First-principles data

Q: What does DFT-r2SCAN give for SnCeO4 (No. 123)?
A: The energy of mixing from CeO2 and SnO2 in the Fm-3m structure is 128.1 meV/atom.